Calculated properties

RbLi3I4 [Pm-3m] was studied in LDA, where its conduction-band effective mass equals 0.31 m0.